Computed values

| Compound | Space group | Functional | Remark | Result | observed |
|---|---|---|---|---|---|
| CoAg₂ | P-3m1 | EAM (force field) | not the ground state | GH 46.86 GPa; Hill Young's modulus EH 125.7 GPa; c11 210.3 GPa; c12 100.6 GPa; c13 87.22 GPa; c33 221.5 GPa | - |
| ordered ZnSe₀.₅Te₀.₅ | R3m | LDA | - | GH 24.33 GPa; Hill Young's modulus EH 64.43 GPa; c11 99.27 GPa; c12 44.49 GPa; c13 39.45 GPa | - |
| Li₂MnCl₄ | Cmmm | PET-OMat-S (machine-learned potential) | - | GH 12.24 GPa; Hill Young's modulus EH 31.28 GPa | - |
| SnSi₃CGe₃ | Cm | MACE-MPA-0 (machine-learned potential) | - | GH 24.52 GPa; Hill Young's modulus EH 64.99 GPa; νH 0.326; theoretical Vickers hardness (Hv, empirical model) 3.702 GPa; polycrystalline longitudinal sound velocity 4.558 km s⁻¹; aggregate shear-wave velocity VS 2.318 km s⁻¹ | - |
| Ge₃Hf₃N₈ | P-6 | MACE-MPA-0 (machine-learned potential) | - | GH 24.01 GPa; Hill Young's modulus EH 66.65 GPa; c11 121.1 GPa; c12 89.25 GPa; c13 70.99 GPa; c33 199.8 GPa | - |
| In2Hf2O7 | C2/m | GGA-PBE | - | GH 25.69 GPa; Hill Young's modulus EH 71.42 GPa; νH 0.390; polycrystalline longitudinal sound velocity 4.585 km s⁻¹; aggregate shear-wave velocity VS 1.945 km s⁻¹ | - |
| Si₈C₇Ge | Pm | PET-OMAD-S (machine-learned potential) | - | GH 140.2 GPa; Hill Young's modulus EH 335.4 GPa | - |
| ordered Sc₀.₅In₀.₅N | R-3m | PET-OMAD-S+D3(BJ) (machine-learned potential) | - | GH 121.4 GPa; Hill Young's modulus EH 302.3 GPa; c11 381.4 GPa; c12 119.0 GPa; c13 105.6 GPa; c33 359.2 GPa | - |
| CuPt-ordered Al₀.₅Ga₀.₅As | - | GFN1-xTB (tight binding) | - | GH 29.03 GPa; Hill Young's modulus EH 75.22 GPa | - |
| TaMo₂ | P-3m1 | MACE-MPA-0 (machine-learned potential) | - | GH 99.48 GPa; Hill Young's modulus EH 268.4 GPa; c11 422.5 GPa; c12 221.2 GPa; c13 249.7 GPa; c33 377.1 GPa | - |
| NbVN₂ | Pmm2 | MACE-MPA-0 (machine-learned potential) | - | GH 127.0 GPa; Hill Young's modulus EH 335.7 GPa | - |
| ordered CdS₀.₂₅Se₀.₅Te₀.₂₅ | Pm | PET-MAD-S 1.6 (machine-learned potential) | - | GH 13.57 GPa; Hill Young's modulus EH 37.11 GPa | - |
| ordered RuGe₀.₂₅Si₀.₇₅ | R3 | MACE-MPA-0 (machine-learned potential) | - | GH 107.3 GPa; Hill Young's modulus EH 266.1 GPa; c11 341.6 GPa; c12 110.5 GPa; c13 73.27 GPa; c33 341.3 GPa | - |
| Pt₂CoNiAl₄ | P4/mmm | PET-OMat-S (machine-learned potential) | - | GH 62.13 GPa; Hill Young's modulus EH 166.4 GPa; c11 238.4 GPa; c12 110.6 GPa; c13 161.4 GPa; c33 214.2 GPa | - |
| SnSi4C3Ge2 | R3m | PET-MAD-S 1.6 (machine-learned potential) | - | GH 61.21 GPa; Hill Young's modulus EH 157.3 GPa; c11 206.7 GPa; c12 60.33 GPa; c13 77.07 GPa; c33 266.4 GPa | - |
| ordered W₀.₅Mo₀.₅Te₂ | P-6m2 | MACE-MPA-0+D3(BJ) (machine-learned potential) | - | GH 28.24 GPa; Hill Young's modulus EH 70.70 GPa; c11 141.5 GPa; c12 47.71 GPa; c13 13.43 GPa; c33 54.79 GPa | - |
| ordered Sn₀.₂₅Ge₀.₂₅Si₀.₅O₂ | C2/m | PET-MAD-S 1.6 (machine-learned potential) | - | GH 157.3 GPa; Hill Young's modulus EH 392.6 GPa | - |
| In₄NPAs₂ | R3m | PET-MAD-S 1.6 (machine-learned potential) | - | GH 28.11 GPa; Hill Young's modulus EH 74.09 GPa; c11 105.6 GPa; c12 48.09 GPa; c13 41.36 GPa; c33 139.3 GPa | - |
| SnSi₂ | P3m1 | CHGNet 0.3.0 (machine-learned potential) | - | GH 17.39 GPa; Hill Young's modulus EH 47.86 GPa; c11 93.38 GPa; c12 46.65 GPa; c13 48.58 GPa; c33 108.4 GPa | - |
| ordered HgS₀.₇₅Se₀.₂₅ | P3m1 | Stillinger-Weber (force field) | - | GH 22.69 GPa; Hill Young's modulus EH 60.87 GPa; c11 96.12 GPa; c12 50.41 GPa; c13 45.48 GPa; c33 100.3 GPa | - |
| ordered Ta₀.₂₅Nb₀.₇₅Co₂ | P-4m2 | MACE-MPA-0 (machine-learned potential) | - | GH 73.32 GPa; Hill Young's modulus EH 199.3 GPa; c11 338.3 GPa; c12 177.2 GPa; c13 193.1 GPa; c33 322.0 GPa | - |
| cubic calcium titanate | - | GGA-PBE | - | GH 103.9 GPa; Hill Young's modulus EH 260.6 GPa; c11 333.2 GPa; c12 98.27 GPa; c44 95.71 GPa | CaTiO3 (perovskite, Pnma): shear modulus = 104 GPa (isotropic aggregate value) |
| diamond cubic Si | Fd-3m | modified Tersoff (force field) | - | GH 65.03 GPa; Hill Young's modulus EH 160.1 GPa; c11 166.3 GPa; c12 65.36 GPa; c44 77.05 GPa; νH 0.231 | shear modulus = 66.7 GPa (298 K, Voigt-Reuss-Hill average), Young's modulus = 169 GPa (diamond, 298 K, in the (111) plane), C11 = 165.7 GPa (single crystal, 293 K, ultrasonic), C12 = 63.9 GPa (cubic, single crystal, 298 K), C44 = 79 GPa (A4 (diamond), single crystal), Poisson's ratio = 0.28 (diamond cubic, 300 K, (100) orientation) |
| AlLuTa₂O₈ | P2 | MACE-MPA-0 (machine-learned potential) | - | GH 63.52 GPa; Hill Young's modulus EH 170.7 GPa; νH 0.344; polycrystalline longitudinal sound velocity 5.670 km s⁻¹; aggregate shear-wave velocity VS 2.768 km s⁻¹; elastic-constant Debye temperature TD 409.6 K | - |